First-principles data

OFR2 gives a vanadium-for-niobium substitution (next to 12 Cr, 3 Nb and 1 W) in Nb₃WCr₈ [P3m1] (sublattice concentration 1/9) an electronic density of states near the Fermi level (within about 0.4 eV) of 1.190 states/eV per atom.